Q: What does rev-vdW-DF2 on r2SCAN+rVV10 geometries give for a lone tin (Sn) atom on free-standing monolayer h-BN with a six-atom vacancy cluster forming one ring (remark: not checked against measurements; leaving the opening costs more)?
A: The ΔE‡ for passage through the sheet, relative to the landing site is 0.03 eV.

Q: What does HSE06+rVV10 on r2SCAN+rVV10 geometries give for single Ir atom on freestanding 1H-MoS₂ monolayer with two adjacent S vacancies in the top S layer (remark: not checked against measurements; the highest hop lies on one face, not in the crossing)?
A: The ΔE‡ for downward passage through the sheet, relative to the landing site on the upper face is 3.48 eV and the Ea for penetration of the sheet from below, from the landing site is 1.29 eV.

Task: estimate the RPBE on r2SCAN+rVV10 geometries result for one Cr atom on free-standing monolayer 1H-WSe2 with two neighbouring empty Se columns (remark: not checked against measurements; assumes that the spin changes freely; leaving the opening costs more).
Answer: ΔE‡ for passage through the sheet, relative to the landing site 1.04 eV

Task: estimate the rev-vdW-DF2 on r2SCAN+rVV10 geometries result for one Sb atom on free-standing pristine monolayer 1T-PtS2 (remark: not checked against measurements).
Answer: ΔE‡ for passage through the sheet, relative to the landing site 2.87 eV

Task: estimate the rev-vdW-DF2 on r2SCAN+rVV10 geometries result for isolated Au atom on a suspended pristine 1T-TiS₂ monolayer (remark: not checked against measurements).
Answer: ΔE‡ for passage through the sheet, relative to the landing site 1.99 eV

Task: estimate the rev-vdW-DF2 on r2SCAN+rVV10 geometries result for Si/V_C-graphene (one Si atom, single vacancy, free-standing sheet) (remark: r2SCAN+rVV10 missed the one such barrier measured; only between two bound sites, not for getting free; partly strain, at r2SCAN+rVV10's lattice constant).
Answer: activation barrier for migration from the landing site through the 2D layer 0.98 eV

Task: estimate the r2SCAN+rVV10 result for isolated Au atom on a suspended pristine 1T-HfSe₂ monolayer (remark: not checked against measurements).
Answer: ΔE‡ for passage through the sheet, relative to the landing site 1.70 eV and energy barrier for passing through the monolayer from its lowest-energy site 1.71 eV

Q: What does RPBE on r2SCAN+rVV10 geometries give for single Zn atom on free-standing graphene with a six-atom vacancy (one ring removed) whose 6 edge atoms are each terminated by one H (remark: not checked against measurements)?
A: The ΔE‡ for passage through the sheet, relative to the landing site is 2.10 eV.